Calculated properties

Compound; Space group; System; Theory; Result
Be2CdSe3; No. 43; P on the Se site (next to 3 Be and 1 Cd), substituted fraction x = 1/12; DFT-r2SCAN; "lattice constant a 7.782 Å; lattice constant b 23.44 Å; lattice constant c 10.69 Å; mean distance from the doped site to its 4 nearest neighbours 2.269 Å; change in volume per atom -1.107 %"
La2Zn3Al6; P-62m; (10-10) surface, 13.4 Å film; DFT-r2SCAN; surface energy 1.35 J/m²